Task: estimate the r2SCAN+rVV10 result for Ca2AsCl (R-3m).
Answer: compression modulus 38 GPa

Q: What does r²SCAN give for AuMgSb (F-43m)?
A: The atomic volume is 22.6 A^3/atom.

Task: estimate the r2SCAN+rVV10 result for In2CuSe4 (I-4).
Answer: E_f -0.50 eV per atom

Q: What does evGW0 from r2SCAN give for SnWO4 (Pnna)?
A: The minimum direct band gap (evGW0) is 2.83 eV.
In experiments on SnWO4 (β, P213), the band gap is 2.7 eV (approximate).

Task: estimate the r²SCAN result for AgPtBa6 (C2) (remark: the magnetic order is undecided).
Answer: net magnetic moment μ 0.08 Bohr magnetons per atom

Task: estimate the r2SCAN+rVV10 result for NiMg4 (I4/m).
Answer: compression modulus 52 GPa

Q: What does r2SCAN, for the best-conducting or the mean polarisation give for Pt3Sc2Si2 (Pbam)?
A: The ħω at interband Im ε = 1 (best-conducting or mean polarization) is 0.71 eV.

Q: What does r2SCAN+rVV10 give for the Sc2SbTe (10-14) surface (R-3m)?
A: The γ_surf is 0.65 J m-2.

Task: estimate the Meep, on r2SCAN result for Ta2Se3 (P2_1/m).
Answer: polarization extinction ratio (PER) of the wire grid at 365 nm 24.8 dB and optical transmission through the wire-grid polarizer (WGP) at 365 nm 67 %

Task: estimate the r²SCAN result for InSc2S (R-3m).
Answer: mass density 4.70 g/cm^3, E_hull (compound itself excluded from the hull) 22 meV atom⁻¹ and total density of states (TDOS) at EF 0.50 per eV per atom

Q: What does r2SCAN+U give for CrAlZnO4 (P4_122)?
A: The atomic volume is 9.9 A^3/atom.

Task: estimate the r²SCAN result for T′-phase CuSm2O4.
Answer: mass density 7.77 g/cm^3 and E_hull (compound itself excluded from the hull) -15 meV atom⁻¹

Task: estimate the r2SCAN+rVV10 result for the Fe5B2 (311) surface (C2/c).
Answer: γ_surf 2.99 J m-2

Q: What does r²SCAN give for Ho3S4 (Cmmm)?
A: The E_f is -2.38 eV per atom.

Q: What does r²SCAN give for Cr3AlB4 (Pmmm)?
A: The compression modulus is 223 GPa.

Task: estimate the r²SCAN result for Al2Ti5CN2 (R-3m) (remark: without scattering by electrons; metallic, and in good metals electrons carry most of the heat; the lattice part leaves out scattering by electrons, so may be too high).
Answer: lattice contribution to the thermal conductivity along a at 300 K (Boltzmann transport, r2SCAN functional) 33.75 W/(m·K), phonon thermal conductivity along b at 300 K from r²SCAN Boltzmann transport calculations 33.75 W/(m·K), phonon thermal conductivity along the c axis at 300 K from r2SCAN Boltzmann transport calculations 13.56 W/(m·K), direction-averaged phonon thermal conductivity of the isotopically pure crystal at 300 K from the Boltzmann transport equation with r2SCAN 28.87 W/(m·K) and lattice thermal conductivity along the most conductive direction at 300 K (BTE, r2SCAN) 33.75 W/(m·K)